{"formula": "VMoP2", "sg": "P-3m1", "case": "neutral V vacancy, 36-atom cell", "xc": "r2SCAN", "average nearest-neighbor outward relaxation at the defect site [Å]": -0.041, "displacement d_max of the most displaced host atom [Å]": 0.062}